Calculated properties

When Ag2InSnSb2 (R3m) (ε = -2.25% along [0001], all other strain components zero) is calculated with r2SCAN, the mean nearest-neighbor separation is 2.814 Å, the smallest first-neighbour distance of silver is 2.799 Å and the maximum first-shell bond length around silver is 2.984 Å.

We ran PBEsol on HSE06 bands with spin–orbit coupling on InS (Pnnm) and found that its μn (directional avg., T = 300 K) is 98.20 cm²/Vs, its electron mobility μn (avg. in strained plane, T = 300 K) is 105.5 cm²/Vs, its electron mobility μe normal to the strain plane at room temperature is 83.51 cm²/Vs, its μp at room temperature (isotropic average) is 64.71 cm²/Vs, its mean in-plane hole mobility at room temperature (plane of strain) is 66.00 cm²/Vs and its hole mobility μh normal to the plane of strain at room temperature is 62.12 cm²/Vs. In experiments on it, the electron mobility is 50 cm²/(V s) (orthorhombic).